Compound, Symmetry, Case, Theory, Result
ordered KLiSe₀.₅Te₀.₅, P4mm, -2.4% uniaxial strain along [110], DFT-r2SCAN, lowest zone-centre optic mode frequency (negative when imaginary) 79.29 cm⁻¹; ⟨ε∞⟩ 3.942; static refractive index n(0) averaged over directions 1.985
AlZn₃, Imm2, -, DFT-PBEsol, lowest zone-centre optic mode frequency (negative when imaginary) 61.09 cm⁻¹
ordered Cd₀.₅Zn₀.₅I₁.₅Br₀.₅, P1, -, rVV10, lowest zone-centre optic mode frequency (negative when imaginary) 25.64 cm⁻¹
rock-salt InSe, Fm-3m, +2% uniaxial strain along [001], rev-vdW-DF2, lowest zone-centre optic mode frequency (negative when imaginary) 67.58 cm⁻¹
Cu₂PbSiSe₂Te₂, C2, -, DFT-r2SCAN, lowest zone-centre optic mode frequency (negative when imaginary) -29.42 cm⁻¹
AgVSi₂, P4/mmm, -, PET-OMAD-S (machine-learned potential), lowest zone-centre optic mode frequency (negative when imaginary) -72.82 cm⁻¹
BaSrAgBi, F-43m, +4.5% biaxial strain in the (111) plane, PET-OMAD-S (machine-learned potential), lowest zone-centre optic mode frequency (negative when imaginary) 31.08 cm⁻¹
Bi₄SnSe₇, P-3m1, -, r2SCAN+rVV10, lowest zone-centre optic mode frequency (negative when imaginary) 15.70 cm⁻¹
SnBaF₆, R-3m, on the lattice of BaIrF6, DFT-r2SCAN, lowest zone-centre optic mode frequency (negative when imaginary) -64.57 cm⁻¹
Mg2Al2O5, Ima2, -, DFT-PBEsol, lowest zone-centre optic mode frequency (negative when imaginary) -197.5 cm⁻¹; ⟨ε∞⟩ 3.248; static refractive index n(0) averaged over directions 1.802
MoPd3, I4/mmm, -, AM05, lowest zone-centre optic mode frequency (negative when imaginary) 147.6 cm⁻¹
orthorhombic Sb₂Se₃, -, -2% uniaxial strain along [001], HSE06+D3, lowest zone-centre optic mode frequency (negative when imaginary) 13.36 cm⁻¹